- freestanding HfO2 membrane with (001) faces and 6 cation layers, derived from the monoclinic P21/c polymorph, 1 O adsorbed as peroxide per 26 Å² cell on each surface: r²SCAN+rVV10 (remark: not checked against measurements) tensile (+) or compressive (−) surface stress along the cell's 5.09 Å axis 2.24 N/m, surface stress component perpendicular to the 5.09 Å axis (positive in tension) 2.20 N/m, magnitude of the surface shear stress along the 5.09 Å cell edge 1.26 N/m